HSE gives a MnPdNiGa(100) slab (space group I-4m2) (t_film = 9.5 Å) a density of states within about 0.2 eV of the Fermi level of 0.345 states/eV per atom, a spin polarisation near the Fermi level of -5.96 % and a largest spin moment on one atom of 4.543 μB.

GGA-PBEsol predicts that the (100) surface of Sc2MoSi2 (space group P4/mbm) (6.7 Å film) has a density of states within about 0.2 eV of the Fermi level of 1.033 states/eV per atom.

r²SCAN gives the (100) surface of TiRh5Zn2 (space group I4/mmm) (7.8 Å film) a density of states within about 0.2 eV of the Fermi level of 0.762 states/eV per atom.

HSE gives a PtPd6Au2(100) slab (space group C2/m) (t_film = 12.5 Å) a density of states within about 0.2 eV of the Fermi level of 0.848 states/eV per atom.

HSE predicts that a Hf3Au5(110) slab (space group P4/mmm) (t_film = 7.4 Å) has a density of states within about 0.2 eV of the Fermi level of 0.424 states/eV per atom.

mBEEF predicts that NbRu3Ge2 (space group P4/mmm) has a density of states within about 0.2 eV of the Fermi level of 0.545 states/eV per atom.

GGA-PBEsol predicts that TaPtNiCu (space group I-4m2) has a density of states within about 0.2 eV of the Fermi level of 0.622 states/eV per atom and a mean Fermi velocity of 1.980 10⁵ m/s.

GGA-PBEsol gives a Pt3Ni4(11-20) slab (space group R3m) (t_film = 4.0 Å) a density of states within about 0.2 eV of the Fermi level of 1.746 states/eV per atom, a spin polarisation near the Fermi level of -68.81 % and a largest spin moment on one atom of 0.970 μB.

HSE gives a Ta4WC5(001) slab (space group I4/mmm) (t_film = 11.0 Å) a density of states within about 0.2 eV of the Fermi level of 0.279 states/eV per atom.

v2-sregTM predicts that V2Ni3 (space group Cmcm) has a density of states within about 0.2 eV of the Fermi level of 0.848 states/eV per atom, a spin polarisation near the Fermi level of 7.89 % and a largest spin moment on one atom of 0.582 μB.

HSEsol predicts that a (100) film of YNi2Sb2 (about 9 Å thick (on the ordered crystal's own axes), with Fe for the outermost Ni) has a density of states within about 0.2 eV of the Fermi level of 0.310 states/eV per atom, a spin polarisation near the Fermi level of 9.19 % and a largest spin moment on one atom of 2.961 μB.

optB88-vdW predicts that a (110) thin film of Sr3Pd2Ge4 (approximately 8 Å thick, indexed in the unit cell of the ordered structure) has a density of states within about 0.2 eV of the Fermi level of 0.614 states/eV per atom.